Computed values

r²SCAN gives ordered Zr0.5Ti0.5Nb (P4mm) a quadrupole coupling size (Ti) of 4.83 MHz and a highest NQR line (Ti) of 1.03 MHz. r²SCAN predicts that NiAl2 (I4/mcm) has a quadrupole coupling size (Al) of 9.14 MHz and a highest NQR line (Al) of 2.55 MHz. r²SCAN gives MnNiRhSn (I-4m2) a quadrupole coupling size (Ni) of 8.04 MHz, a highest NQR line (Ni) of 4.02 MHz, a field gradient Vzz (Rh) of 0.59 ×10²¹ V/m², a field gradient's asymmetry (Rh) of 0.00, a field gradient Vzz (Sn) of -0.23 ×10²¹ V/m² and a field gradient's asymmetry (Sn) of 0.00. r²SCAN predicts that LaBi2O4F (P4/mmm) has a quadrupole coupling size (Bi) of 267 MHz, a highest NQR line (Bi) of 44.5 MHz, a field gradient Vzz (O) of -7.73 ×10²¹ V/m², a field gradient's asymmetry (O) of 0.99, a quadrupole coupling size (O) of 4.79 MHz and a highest NQR line (O) of 1.27 MHz. r²SCAN predicts that La2TiIr3Si4 (P-4m2) has a quadrupole coupling size (Ti) of 13.0 MHz and a highest NQR line (Ti) of 2.79 MHz. r²SCAN gives BaRu2Ga2C (P4/mmm) a quadrupole coupling size (Ru) of 39.1 MHz, a highest NQR line (Ru) of 10.9 MHz, a field gradient Vzz (Ga) of -0.84 ×10²¹ V/m², a field gradient's asymmetry (Ga) of 0.00, a quadrupole coupling size (Ga) of 3.46 MHz and a highest NQR line (Ga) of 1.73 MHz. r²SCAN gives Sr2Co2CP2 (C2/m) a quadrupole coupling size (Co) of 34.6 MHz, a highest NQR line (Co) of 7.39 MHz, a field gradient Vzz (C) of -3.28 ×10²¹ V/m², a field gradient's asymmetry (C) of 0.14, a field gradient Vzz (P) of 1.45 ×10²¹ V/m² and a field gradient's asymmetry (P) of 0.97. r²SCAN predicts that ZrNiSi2 (Cmcm) has a quadrupole coupling size (Ni) of 3.37 MHz and a highest NQR line (Ni) of 1.88 MHz. r2SCAN+rVV10 predicts that RbNaCdCl4 (P21/m) has a quadrupole coupling size (Na) of 1.84 MHz, a highest NQR line (Na) of 0.929 MHz, a field gradient Vzz (Cd) of 5.56 ×10²¹ V/m² and a field gradient's asymmetry (Cd) of 0.67. r²SCAN gives HfTaNi6 (P-6m2) a quadrupole coupling size (Ta) of 959 MHz and a highest NQR line (Ta) of 206 MHz. r²SCAN predicts that CuCrZrS4 (Imma) has a quadrupole coupling size (Cr) of 4.48 MHz, a highest NQR line (Cr) of 2.39 MHz, a field gradient Vzz (Zr) of 1.54 ×10²¹ V/m², a field gradient's asymmetry (Zr) of 0.45, a quadrupole coupling size (Zr) of 6.55 MHz and a highest NQR line (Zr) of 1.90 MHz. r2SCAN+rVV10 gives Sr3LaBi3 (P213) a quadrupole coupling size (Bi) of 164 MHz and a highest NQR line (Bi) of 27.3 MHz.